[DFT (LDA)] WC-type CrC: volume = 7.9 Å³ per atom
[DFT-r2SCAN] PtNi3GeSi3 (Pm): volume = 13.1 Å³ per atom
[DFT (LDA)] CdSnSbBi (Pmm2), -2% biaxial strain in the (100) plane (remark: doubtful: it relaxed to a cell whose proportions differ from the given one's by over 8%): volume = 26.7 Å³ per atom
[DFT-PBEsol] FeCo7 intermetallic (P-6m2, no. 187), +0.8% equibiaxial strain in (0001): volume = 10.5 Å³ per atom